Computed values

When the (100) surface of LaZnSbO (P4/nmm) (6.3 Å film) is calculated with DFT-r2SCAN, the conduction band minimum below the vacuum level is 2.59 eV.
We ran optB88-vdW on a sheet of WMoS2Te2 (Pm) (1 layer) (remark: doubtful: it includes the strain energy of another functional's geometry) and found that its ΔE_f is -0.40 eV/atom.